Sr2PdCuGa4 intermetallic [Amm2]
functional: r2SCAN
states at the Fermi level: 0.41 per eV per atom

calcium lanthanum nickel antimonide CaLaNi2Sb2 [P6_3/mmc]
functional: r2SCAN
states at the Fermi level: 0.45 per eV per atom

dysprosium nickel boride DyNi4B [P6/mmm]
functional: r2SCAN
states at the Fermi level: 0.37 per eV per atom

InAu4GeSb2 [Fmmm]
functional: r2SCAN
states at the Fermi level: 0.48 per eV per atom

Mn2Pd6Ag intermetallic [C2/m]
functional: r2SCAN
states at the Fermi level: 0.40 per eV per atom

Mg4RhPt [C2/m]
functional: r2SCAN
states at the Fermi level: 0.28 per eV per atom

Tb3Zn11 intermetallic [Immm]
functional: r2SCAN
states at the Fermi level: 0.41 per eV per atom

YScNiRu [F-43m]
functional: r2SCAN
states at the Fermi level: 0.34 per eV per atom

Nb3Fe8Zn intermetallic [R3m]
functional: r2SCAN
states at the Fermi level: 0.82 per eV per atom

Lu6Ni2Ga intermetallic [Immm]
functional: r2SCAN
states at the Fermi level: 0.70 per eV per atom

Mn3AlC2 [P63/mmc]
functional: r2SCAN
states at the Fermi level: 0.18 per eV per atom

TiFeRh6 intermetallic [P4/mmm]
functional: r2SCAN
states at the Fermi level: 0.75 per eV per atom

Mg2RhAg intermetallic [Fm-3m]
functional: r2SCAN
states at the Fermi level: 0.37 per eV per atom

GdRh3 [P63/mmc]
functional: r2SCAN
states at the Fermi level: 0.83 per eV per atom

Y4PdCu3 intermetallic [Pmm2]
functional: r2SCAN
states at the Fermi level: 0.70 per eV per atom

ZrCuIn [P-62m]
functional: r2SCAN
states at the Fermi level: 0.37 per eV per atom

La2Fe2Sn2C [C2/m]
functional: r2SCAN
states at the Fermi level: 0.17 per eV per atom

CaLaNi4 intermetallic [F-43m]
functional: r2SCAN
states at the Fermi level: 0.95 per eV per atom

Y3CuAg2 [P4/mmm]
functional: r2SCAN
states at the Fermi level: 0.55 per eV per atom

Sc2ZrRu intermetallic [Imm2]
functional: r2SCAN
states at the Fermi level: 0.75 per eV per atom

NiRuP [P4/nmm]
functional: r2SCAN
states at the Fermi level: 0.41 per eV per atom

La3Co intermetallic [Cmcm]
functional: r2SCAN
states at the Fermi level: 1.22 per eV per atom

Ca2MgIn [Cmcm]
functional: r2SCAN
states at the Fermi level: 0.55 per eV per atom

titanium tungsten molybdenum carbide Ti2WMoC3 [Cm]
functional: r2SCAN
states at the Fermi level: 0.34 per eV per atom

Au4ZnAl2 intermetallic [Pbam]
functional: r2SCAN
states at the Fermi level: 0.24 per eV per atom

europium indium antimonide Eu5In2Sb6 [Pbam]
functional: r2SCAN+rVV10
states at the Fermi level: 0.24 per eV per atom

Sc5As4P [I4/m]
functional: r2SCAN
states at the Fermi level: 0.11 per eV per atom

Ce2Ni2Zn [Immm]
functional: r2SCAN
states at the Fermi level: 1.27 per eV per atom

YMg12 [I4/mmm]
functional: r2SCAN
states at the Fermi level: 0.38 per eV per atom

strontium copper zinc germanide Sr2Cu3ZnGe4 [P-4m2]
functional: r2SCAN
states at the Fermi level: 0.34 per eV per atom

strontium manganese germanide SrMn2Ge2 [I4/mmm]
functional: r2SCAN
states at the Fermi level: 0.18 per eV per atom

scandium copper arsenide ScCuAs2 [P4/nmm]
functional: r2SCAN
states at the Fermi level: 0.20 per eV per atom